{"formula": "[VO(C₂O₄)(H₂O)₃] in aqueous solution", "case": "distorted octahedral, doublet, ligand bound by 2 carboxyl O; ligand, in any protonation state: oxalate", "xc": "ωB97M-V/SMD//B3LYP-D4 with no outer waters", "partial charge on V from IAO population analysis [e]": 1.42, "net IAO partial charge on the bound oxalate [e]": -1.37, "mean IAO fragment charge per aquo ligand [e]": 0.16, "IAO charge on the oxo ligand [e]": -0.53, "partial charge on the most positive H atom from intrinsic atomic orbital analysis [e]": 0.446, "spin density condensed to the vanadium atom": 1.13}